Calculated properties

When DMATMS adsorption on bare IrO2(110) (coverage 0.83 per nm², intact) is calculated with rev-vdW-DF2 (remark: distant slab atoms move, so it may depend on the cell's size; the thin slab distorts; at best metastable, as a reacted form is lower in r2SCAN+rVV10), the shortest bond from adsorbate H to surface Ir is 1.86 Å.